Computed values

ZrSnSe3(101) surface (space group Pnma); r²SCAN+rVV10; surface energy 0.25 J m-2
chalcopyrite cadmium silicon phosphide(103) surface; r²SCAN+rVV10; surface energy 1.08 J m-2